Crystal & Space group & System & Functional & Remark & Result \\
\hline
Ca$_{2}$AuSb & Fm$\bar{3}$m, no. 225 & C$_{Sb}$ defect, in the growth that favours it most & r2SCAN+rVV10 with HSE06 band edges & - & charge-state 0 formation energy (E$_{F}$ at the VB maximum) 3.74 eV; charge-state -1 formation energy (E$_{F}$ at the VB maximum) 3.74 eV \\
hexagonal lanthana & - & Vac$_{O}$ defect & HSE06 hybrid DFT & a level of v_O(-1) may be missing & metastable (-1/0) CTL above the VBM 5.07 eV; metastable (-1/0) CTL below the CBM 0.24 eV; metastable (-2/-1) CTL above the VBM 5.04 eV; metastable (-2/-1) CTL below the CBM 0.26 eV \\